Within r²SCAN shifted to the HSE06 gap, triclinic AuGe12Si16P3 in P1, No. 1 is found to have a refractive index (589 nm, 19° from c) of 4.27, a refractive index for 589 nm light polarised at an angle of 19° to the a-axis of 4.34 and a 589 nm refractive index along an indicatrix axis inclined at 40° to b of 4.48.
monoclinic PuRbI4 in C2/m, No. 12 was studied in r²SCAN+rVV10 shifted to the HSE06 gap, where its refractive index for 589 nm light polarised at an angle of 23° to the a-axis equals 1.86, its RI at 589 nm (along b) equals 1.93 and its refractive index (589 nm, 38° from c) equals 1.94.
Within r²SCAN+U shifted to the HSE06 gap, monoclinic Mn3La2Sb3O14 in C2/m, No. 12 is found to have a RI at 589 nm (along b) of 1.98, a refractive index along a* (λ = 589 nm) of 2.02 and a refractive index along the c axis at 589 nm of 2.07.
monoclinic ThLi2K2Te4 in C2/m, No. 12 was studied in r²SCAN+rVV10 shifted to the HSE06 gap, where its refractive index nearly perpendicular to (100) at a wavelength of 589 nm equals 2.69, its RI at 589 nm (along b) equals 2.81 and its refractive index (589 nm, 4° from c) equals 2.84.